DFT results

compound & symmetry & theory & unit cell dimension a [Å] & unit cell dimension c [Å] & volumetric mass density [g/cc] & nearest-neighbor distance averaged over all atoms [Å] & minimum interatomic distance [Å] \\
\hline
SrPd$_2$Al & P6$_3$/mmc, hexagonal & r²SCAN & 4.347 & 10.79 & 6.161 & 2.741 & 2.570 \\
Pt$_3$Ag$_2$ & R$\bar{3}$m, rhombohedral & r²SCAN & 2.782 & 35.49 & 16.78 & 2.782 & 2.782 \\